DFT results

At the r²SCAN level, triclinic Tl2U3O8(IO3)4 (P-1) shows a C11 of 87.7 GPa, a C12 of 9.9 GPa, a C13 of 15.5 GPa, a C22 of 31.3 GPa, a C23 of 13.7 GPa and a C33 of 38.3 GPa. At the r2SCAN+rVV10 level, Ba2HoInSe5 (Cmc21) shows a bulk modulus B_0 of 41 GPa. According to r²SCAN, monoclinic TiTa (P21/m) has a volume per atom of 17.6 Å³/atom. At the r²SCAN level, monoclinic La8CuZn2 (C2/m) shows a hyperbolic window width of 0.00 eV and an average interband ε₂ between 800 and 2500 nm of 56. According to r²SCAN, G-phase Ta6Co16Si7 has a volume per atom of 11.9 Å³/atom. According to r²SCAN, tetragonal Sc5RhAl4 (P4/mmm) has a Sc 3d partial density of states at the Fermi level per eV per Sc atom of 0.53, a Rh 4d partial density of states at the Fermi level per eV per Rh atom of 0.54 and an Al 3p partial density of states at the Fermi level per eV per Al atom of 0.14. According to r2SCAN+U, monoclinic strontium manganite (C2/c) has an electron density-of-states effective mass of 3.8 m₀, an effective density of states in the conduction band at room temperature of 1.9e+20 cm^-3, an energy of the next same-spin conduction band above the lowest conduction band of 0.00 eV, a m_h* of 3.4 m₀, a DOS effective mass m*_DOS (holes) of 4.4 m₀ and a N_v at room temperature of 2.3e+20 cm^-3. According to r²SCAN, CrNiAl12 (Amm2) has a bulk modulus B_0 of 104 GPa.